Calculations on orthorhombic NaCaClBr2 in Cmcm with PBEsol yield an average electronic part of the relative permittivity of 3.175 and a polarization-averaged long-wavelength refractive index of 1.782.
Calculations on orthorhombic Sc3NiCu2 in Cmmm ((001) in-plane biaxial strain of -1.5%) with r²SCAN (remark: doubtful) yield a strain energy Es of 3.127 meV atom⁻¹.
Calculations on ZrNb2W3 in P4/mmm (on the lattice of MoNb2W3) with HISS yield a frequency of the lowest Γ-point optical mode (negative values denote imaginary frequencies) of 54.88 cm-1.
Calculations on tetragonal W2Ir3Zn in P4/mmm with MS2 yield a density of states within about 0.2 eV of the Fermi energy of 0.455 states/eV per atom.